DFT results

Calculations on S diffusing along the (10$\bar{1}$2)[1$\bar{2}$10] STGB of hcp Ru with GGA-PBEsol (remark: the same calculation in r2SCAN missed its lab check) yield an energy difference between substitutional S and the most stable state of S there of 0.00 eV, a ΔE(S_Ru–V_Ru) vs. the lowest-energy S configuration there of 0.92 eV and an energy of interstitial or interstitialcy S above the most favourable S configuration there of 0.80 eV.